Simulation summary

Formula  Symmetry  Method  Remark  ΔH_mix relative to Nb₅O₂ (I4/mmm) and Nb₅Se₂ (I4/mmm) [meV/atom]
Nb5SeO  Cmmm  rVV10  doubtful: the cell and its end members may not have kept one structure  58.46